At the ωB97M-V/SMD//B3LYP-D4 level, H₃O⁺-assisted cleavage of the Mo–O bond by HF in water for the MoO₂(OH)-OMoO₂OH cluster model of MoO₃ (route starting with metal binding of the new group, in 1 M pre-associated etchant with 3 extra explicit solvent waters) (remark: this method missed its lab check; includes the metal's uptake of water; the metal may hold too few waters; forms with a further bridge, which can be much lower, were left out) shows a ΔGRC relative to isolated reactants (T = 25 °C) of 37.2 kJ/mol, a G(first intermediate) − G(separated reactants) at 25 °C (intermediate with the bond intact and a new non-water group on the metal) of 3.2 kJ/mol, a Gibbs free energy change from the isolated reactants to the second transition state (hydrogen transfer) at 25 °C of 6.5 kJ/mol, a Gibbs energy of the 2nd intermediate with respect to the infinitely separated reactants at 25 °C (bond retained, new group other than water coordinated to the metal) of 6.3 kJ/mol and a free energy of the product complex with respect to the isolated reactants at 25 °C of 34.9 kJ/mol. At the LDA on r2SCAN+rVV10 geometries level, a shorted capacitor of wurtzite Al0.67Sc0.33N (0001) between Pt(111) electrodes (8 cation planes thick, ordered alloy with zigzag chains of the rarer cation, fcc Pt strained to fit the film, single domain, with 1 N added for each outermost cation at its top interface) (remark: not checked against measurements; an interface reacted; such voltages were far off in lab checks, mostly with the wrong sign) shows a built-in potential Vbi (n-type Schottky barrier at the top electrode minus that at the bottom, at D = 0) of 0.05 V. At the PBEsol on rescaled r2SCAN geometries level, a self-supporting film (orientation (112̄0), thickness 1.17 nm) of tungsten monocarbide (WC) (space group P6̄m2) (8 monolayers) (remark: functionals differ widely on its moments) shows an electronic density of states at the Fermi energy, N(EF) of 0.345 states/(eV atom). According to r2SCAN, tetragonal P42/nmc ZrO₂ with Ti substituting 6.25% of the cations (zero external stress, random alloy modelled by one Zr₃₀Ti₂O₆₄ SQS) (remark: not checked against measurements) has a shortest edge length of the pseudo-cubic unit cell of 5.082 Å, an intermediate pseudocubic lattice parameter of 5.083 Å and a max(apc, bpc, cpc) of 5.236 Å. According to r2SCAN, a Ga atom (neighbours O at 1.81, 1.83 and 1.88 Å; nearest metal Zn at 2.88 Å; 1.75 Å from the defect) with the most spin in its sphere at an O vacancy holding one H (charge 0; as H on metal; the missing O was bonded to 1 In, 1 Ga and 1 Zn; nearest metals Ga at 1.7 Å, In at 1.8 Å, Zn at 2.1 Å, Ga at 3.5 Å and Zn at 3.6 Å) in In-Ga-Zn oxide (amorphous, 1:4:1 metal atomic ratio) (remark: a learned potential made the glass; it may ionize in a larger cell; this form is never the stable one in HSE06) has a s-projected atomic spin population (PAW sphere) of 0.061 electrons, an atomic p spin population (PAW sphere) of 0.075 electrons and a d-orbital spin population in the atom's PAW sphere of 0.009 electrons. At the transition-state theory on ωB97M-V//r2SCAN+rVV10 level, the reaction O-H* + HfCp(OMe)3 → O-Hf(OMe)3* + CpH (HfCp(OMe)3 = (cyclopentadienyl)trimethoxohafnium) on amorphous SiO2 with 4.1 OH per nm² (1.45 nm² cell, gas at 10 Pa) (remark: r2SCAN+rVV10 missed its lab check on sticking probabilities; one patch of a glass that a learned potential made; the adsorbed and transition states count from slightly different forms of the surface; the reference surface relaxed to a lower form; the slab has a lower form; with estimated vibrations) shows a log10 k_fwd (k_fwd in s⁻¹, adsorbed reactant) at 250 °C of 1.8. According to r2SCAN-D4//ωB97X-D3(BJ), the gas-phase ion-pair formation e⁻ + GaMe2Ph → GaMePh⁺ + CH3⁻ + e⁻ (remark: not checked against measurements) has a thermochemical onset at 0 K of 9.04 eV. According to HSE06, polar orthorhombic (Pca21) ZrO2 with Gd on 12.5% of the cation sites and Nb on 12.5% of the cation sites (stress-free, one quasi-random Zr24Gd4Nb4O64 cell, single domain, axis 1 the long one and 3 along the polarization as counted from fluorite) (remark: not checked against measurements; the polar phase is strongly distorted) has an e33 of -2.04 C/m², an e31 of -3.02 C/m², an e32 of -2.72 C/m², an e15 of -0.50 C/m² and an e24 of 0.89 C/m². According to r2SCAN, wurtzite AlN co-doped with Zn (16.7% of cation sites) and Zr (16.7% of cation sites) ((0001) film, εxx = εyy = 0%, single SQS cell (Al₃₂Zn₈Zr₈N₄₈)) (remark: not checked against measurements) has an a-axis lattice parameter of 3.225 Å and a unit-cell edge c of 5.072 Å. According to ωB97M-V//ωB97X-D3(BJ), the gas-phase dissociative electron attachment e⁻ + WCpH → WH + Cp⁻ (remark: not checked against measurements) has a thermochemical onset at 0 K of 2.35 eV. According to rev-vdW-DF2, cyclo[CH(SiCl3)CHCHCHCH] adsorbed on Sc/Si-terminated ScSi(010) (axes c < a < b) (remark: some starts fell apart, so it may be short-lived) has a largest C-C bond length inside the adsorbate of 1.51 Å. According to RPBE//r2SCAN+rVV10, the reaction NH3(g) + CH3* → NH2* + CH4(g) (exchange with a surface group; the molecule's H atom bonds to the surface group's C atom, and the rest of the molecule stays on the surface) at a surface Ga atom on otherwise H-terminated GaN(0001) with one Si atom substituted at the nearest equivalent top-layer site not bonded to the reaction site (0.75 ML H coverage, H on an adjacent Ga, 1.05 nm² surface cell) (remark: not checked against measurements) has a ΔE‡ (from the adsorbed state) of 1.46 eV, an apparent barrier referenced to separated reactants of 0.33 eV and a reverse barrier from the adsorbed products of 0.33 eV. At the CCSD(T)//ωB97X-D3(BJ) level, the In(NH₂)₂⁻ + F dissociation channel of electron attachment to an isolated InF(NH₂)₂ molecule (remark: not checked against measurements) shows a thermochemical onset at 0 K of 3.07 eV. At the RPBE-D3//r2SCAN+rVV10 level, MoO₂Cl₂ on unpassivated MgO(100) (non-dissociative adsorption, θ = 0.71 nm⁻²) (remark: not checked against measurements; a bond of the surface opens) shows an adsorption energy (negative if bound) of -1.65 eV. According to optB88-vdW//rev-vdW-DF2, AlHCl adsorbed on the Al-terminated θ-CuAl₂(001) surface (remark: the same calculation in rev-vdW-DF2 missed its lab check) has a ΔE_form with Al(s) and HCl(g) as reference states of -1.96 eV. According to r2SCAN on r2SCAN+rVV10 geometries, the reaction Si-Si + HCl → Si-Cl + H-Si of one molecule with one Si-Si bond in amorphous Si₄₀C₄₄H₆₀ (SiC:H, [H] = 42 at.%) (at a representative 2.39 Å Si–Si bond, attacked Si coordinated by 1 H, 2 C and 1 Si, leaving Si by 2 C and 2 Si at 95°, 115° and 130° to the bond) (remark: not checked against measurements; the glass is a bond-switching model) has a pre-reaction complex (PRC) formation energy from the free gas molecule and the empty glass host of 0.69 eV. At the HISS level, interstitial O in the SiO₂/Si(110) interface region (7.9 Å into the Si from interface 1, bonded to 2 Si at charge 0, Fermi level at the VBM of Si, against O2 molecules) (remark: one site in one model; not checked against measurements) shows an E_f (q = 0) of -2.84 eV. According to r2SCAN+rVV10, wurtzite AlN co-doped with Ca (8.33% of cation sites) and Zr (8.33% of cation sites) ((0001) growth plane, 0% biaxial strain, one quasi-random Al₄₀Ca₄Zr₄N₄₈ simulation cell, free of domain walls) has a clamped-ion piezoelectric stress constant e33 of -0.48 C/m², an internal-relaxation part of the piezoelectric stress coefficient e33 of 2.22 C/m² and a frozen-ion elastic constant C33 of 416 GPa. According to transition-state theory on optB88-vdW//r2SCAN+rVV10, (ethylcyclopentadienyl)(pyrrolyl)ruthenium adsorbed on AlN(0001) with 3/4 ML NH₂ and 1/4 ML NH₃ on the top-layer Al atoms (surface cell area 1.00 nm², p = 10 Pa) (remark: not checked against measurements; the polar slab has an unscreened field) has a log₁₀ of the equilibrium fractional surface coverage of the undissociated molecule at 250 °C, reactions excluded of -5.4. According to r2SCAN+rVV10, a free-standing (001) slab of polar orthorhombic (Pca21) Hf₀.₅Zr₀.₅O₂ with 6 cation layers (polar axis c, Hf and Zr in alternate planes, 1×2 cell, with 2 × (OH⁻ added on the positive face and H⁺ added on the negative face), doped with 2 Y for Hf and 1 O vacancy per 53 Å² cell, dopants in the middle layers) (remark: not checked against measurements; the doped film is only metastable; includes a lasting rearrangement of the host; sensitive to the arrangement of H; the k-mesh can miss a band edge) has a surface ionization energy at the positive end of the polarization of 6.77 eV, an IP (P⁻ surface) of 6.55 eV, an EA of the positively polarized surface of 2.70 eV, an electron affinity of the negative polar surface of 2.48 eV and a computed VBM–CBM gap (counting any surface states) of 4.1 eV. At the rev-vdW-DF2 level, the reaction HCHO* → CH2* + O* on Ni/Si-terminated NiSi(010) (axes b < a < c) shows a C-O bond length in the transition state (breaking bond) of 2.15 Å, a TS imaginary mode frequency with a frozen slab (absolute value) of 248 cm-1, a q_Bader(ads) at the TS of -1.57 e and a zero-point energy correction to the forward activation energy of -0.09 eV. According to HSE06 (partly with r2SCAN force constants) + T-matrix and Boltzmann transport, Y on Ga's site in ZnInGaO4 (space group R3m) (ordered model, neutral, averaged over directions) (remark: the same calculation in r2SCAN missed its lab check; the real, disordered material conducts heat much less well) has a n_defect for a 10% reduction in κL at 300 K of 1.1e+20 cm⁻³. According to HSE06 on r2SCAN geometries, an In atom (bonded to 6 O; 2.70 Å from the defect) at interstitial H (charge +1; as a hydroxyl; nearest metals Ga at 2.4 Å, In at 2.7 Å, Ga at 3.0 Å, Ga at 3.0 Å and In at 3.1 Å) in amorphous indium gallium oxide with an atomic In:Ga ratio of 1:1 (remark: such values missed their lab check, which had only other elements; a learned potential made the glass) has a QCC C_Q for In-115 of -219 MHz. At the r2SCAN with HSE06 band edges level, a Rh-on-Si substitution in β-trisilicon tetranitride (space group P6₃/m) (remark: less sure for a partly filled d or f shell; a charge may not be stable; an unsure finite-size correction; the carriers may be the host's own; the host's gap may be too narrow) shows a (4-/5-) defect level above the top of the valence band of 5.52 eV and a (4-/5-) defect level below the bottom of the conduction band of 0.25 eV. According to HSE06 on r2SCAN geometries, an O atom (bonded to 1 In and 2 Ga; 2.66 Å from the defect) at an O vacancy holding two H (charge 0; as two H on metals; the missing O was bonded to 2 In, 1 Ga and 1 Zn; nearest metals In at 1.8 Å, Ga at 2.1 Å, Zn at 2.4 Å, In at 2.4 Å and In at 3.4 Å) in In-Ga-Zn oxide (amorphous, 2:3:1 metal atomic ratio) (remark: such values missed their lab check; a learned potential made the glass) has a ¹⁷O quadrupole coupling C_Q (eQV_zz/h) of 5.93 MHz. At the r2SCAN + Boltzmann transport with a constant relaxation time level, Ta₅Ni₄P₄ (space group I4/m) (after r2SCAN structural relaxation) (remark: this method missed its lab check on Hall coefficients for a constant mean free path) shows an ordinary low-field Hall coefficient RH for B ∥ a at 295 K (negative for electrons) of 1.65 ×10⁻¹⁰ m³/C, a 295 K low-field ordinary Hall coefficient (B along c, electrons negative, holes positive) of 0.528 ×10⁻¹⁰ m³/C and an ordinary RH at 295 K (low-field limit, directional average, negative if electron-like) of 1.27 ×10⁻¹⁰ m³/C. At the r2SCAN+rVV10 level, a slab model of the tetragonal Hf₀.₅Zr₀.₅O₂ (110) surface (P42/nmc, free-standing, 6 cation layers) (indexing cell: 3.6 × 3.6 × 5.2 Å, cation order: alternating Hf/Zr planes, HCl coverage: 2 per 26 Å² cell on each face) (remark: not checked against measurements; it may have no barrier to the lower form; only metastable) shows a d_1,2 (cation layers numbered from the surface, mean of both surfaces) of 2.508 Å, a d_2,3 (cation layers numbered from the surface, mean of both surfaces) of 2.558 Å and a d_3,4 (cation layers numbered from the surface, mean of both surfaces) of 2.536 Å. At the r2SCAN+rVV10 level, a surface Ir atom (bonded to 9 Ir, and to Cl of the adsorbate; level with the adsorbate-free surface's top heavy atom; one of 6 alike) beside the adsorbed product of the step TiCl3* → TiCl2* + Cl* (earlier: TiCl4 dissociates at its bond to Cl) on Ir(111) (clean surface) (surface coverage 0.98 nm⁻²) (remark: the product may have lower forms) shows a smallest bonded Ir–Ir distance of 2.63 Å, a longest Ir–Ir bond length of 2.79 Å and an Ir–Cl bond length to the adsorbate of 2.49 Å. At the HSE06 ΔSCF on r2SCAN+rVV10 geometries level, a C atom (bonded to O and 2 C, and to O of the surface) of intact adsorbed acetone on monoclinic HfO₂(1̄11) hydroxylated to 2.3 bridged and 2.3 terminal OH groups/nm² (surface coverage 0.76 nm⁻²) (remark: not checked against measurements; a bond of the surface opens) shows a core-level C 1s binding-energy shift (relative to C bonded to O and 2 C in gaseous acetone) of -0.48 eV. According to HSE06, interstitial H near the interface of pseudomorphic Si on Si0.75Ge0.25(001) (8.2 Å from interface 1 inside Si₀.₇₅Ge₀.₂₅, charge-dependent bonding: 2 Si at +1, 1 Si at -1) (remark: one site in one model; this method missed its lab check; includes rebonding) has a mass-weighted structural difference between the equilibrium geometries in charge states +1 and -1 of 5.4 amu^½ Å. At the ωB97M-V//ωB97X-D3(BJ) level, the reactant complex of the gas-phase oxidative addition RhCp + HCl → RhHCpCl (triplet state) (remark: not checked against measurements) shows an enthalpy at 298 K with respect to the infinitely separated reactants of -45.0 kJ/mol. At the CCSD(T)//PBE0-D3(BJ) level, the gas-phase reaction SiCl(CH3)3 → Si(CH2)(CH3)2 + HCl (remark: the same calculation in ωB97M-V missed its lab check on main-group barriers; the saddle lies below the separated products) shows a one-step enthalpy of activation, 298 K of 313.4 kJ/mol.